Calculated properties

According to HSE, a germanium-on-calcium substitution in fluorite CaF2 has a r_min(Ge–F), charge state q = -3 of 2.28 Å, a Δr(Ge) from the lattice site, q = -3 of 1.06 Å, a r_min(Ge–F), charge state q = -4 of 2.37 Å and a Δr(Ge) from the lattice site, q = -4 of 1.14 Å.